At the MACE-MPA-0 (machine-learned potential) level, a neutral vacant Bi site (site 1 of 2) in a sheet of Bi<sub>2</sub>InSbTe<sub>6</sub> (20-atom cell, μ<sub>i</sub> = μ<sub>i</sub>(pure element)) shows a ΔE<sub>f</sub> of 1.77 eV.

At the MACE-MPA-0 (machine-learned potential) level, a neutral vacant O site (5-fold site) in HgBa<sub>2</sub>CuO<sub>4</sub> (P4/mmm) (32-atom cell, μ<sub>i</sub> = μ<sub>i</sub>(pure element)) shows a ΔE<sub>f</sub> of 2.54 eV.

At the PBE level, a neutral Ni vacancy in Ni3RuSi8 (Pm-3m) (24-atom cell, from the pure elements) shows a ΔE<sub>f</sub> of 2.25 eV.

At the LDA level, a neutral B vacancy (site 1 of 3) in AlBN2 (Cm) (36-atom cell, from the pure elements) (remark: doubtful: it includes the strain energy of another functional's geometry) shows a ΔE<sub>f</sub> of 7.69 eV.

At the PBEsol level, a neutral vacant Se site in Zn<sub>2</sub>SSe (R3m) (28-atom cell, μ<sub>i</sub> = μ<sub>i</sub>(pure element)) shows a ΔE<sub>f</sub> of 3.13 eV.

At the PBE level, a neutral vacant Fe site in Co<sub>4</sub>Al<sub>3</sub>Fe (Im-3m) (32-atom cell, μ<sub>i</sub> = μ<sub>i</sub>(pure element)) shows a ΔE<sub>f</sub> of 2.44 eV.

According to PBEsol, a neutral lattice vacancy in Al (27-atom cell, μ<sub>i</sub> = μ<sub>i</sub>(pure element)) (remark: doubtful) has a ΔE<sub>f</sub> of 0.72 eV. Experiment gives Al (Fm-3m) a vacancy formation energy of 0.7 eV.

At the LDA level, a neutral vacant Cd site (site 3 of 5) in Cd<sub>5</sub>HgS<sub>6</sub> (Cm) (24-atom cell, μ<sub>i</sub> = μ<sub>i</sub>(pure element)) (remark: doubtful: it includes the strain energy of another functional's geometry) shows a ΔE<sub>f</sub> of 3.98 eV.

According to r2SCAN, a neutral vacant In site (2-fold site) in KCo<sub>2</sub>In<sub>9</sub> (P6/mmm) (24-atom cell, μ<sub>i</sub> = μ<sub>i</sub>(pure element)) has a ΔE<sub>f</sub> of 1.90 eV.

According to revTPSS, a neutral Hg self-interstitial in CsHg<sub>2</sub> (Fd-3m) (24-atom cell, Hg-rich growth conditions) (remark: doubtful: it includes the strain energy of another functional's geometry) has a ΔE<sub>f</sub> of -0.70 eV.

At the PBEsol level, a neutral Fe-on-Ni antisite (next to 4 Ni, 4 Pd and 4 Pt) in FePtPd2Ni4 (P4mm) (32-atom cell, from the pure elements) shows a ΔE<sub>f</sub> of -0.26 eV.

According to MACE-MPA-0 (machine-learned potential), a neutral Si-on-Co antisite defect in Co<sub>2</sub>NiSi<sub>6</sub> (I4/mmm) (45-atom cell, μ<sub>i</sub> = μ<sub>i</sub>(pure element)) has a ΔE<sub>f</sub> of 3.07 eV.